r²SCAN run on Pt₆Ge₂Si (No. 189), -1% strain applied along the [11̄00] axis finished: calculated electronic band gap = 0.00 eV
LAK run on Ag₃CdNiSe₄ (No. 215), without spin polarization finished: calculated electronic band gap = 0.00 eV
HSE06@PBE run on K₂TaNbO₆ (No. 123), biaxially strained by +1% in the (110) plane, cell otherwise fixed finished: calculated electronic band gap = 3.44 eV; vs experiment: unstrained KTa0.5Nb0.5O3 (alloy): band gap = 3.6 eV
optB88-vdW run on Sr₂NI (No. 166) finished: calculated electronic band gap = 1.81 eV
HSE06@PBE run on YLuO₃ (No. 156), +1.5% equibiaxial strain in (0001) finished: calculated electronic band gap = 5.73 eV
HSE06@PBE run on NaAlSiO₄ (No. 173) finished: calculated electronic band gap = 5.83 eV
LDA run on Y₂In₂AlN₅ (No. 44), at 9 gigapascals finished: calculated electronic band gap = 1.59 eV
PBE+D3(BJ) run on MoWSSe3 (P3m1) finished: calculated electronic band gap = 0.74 eV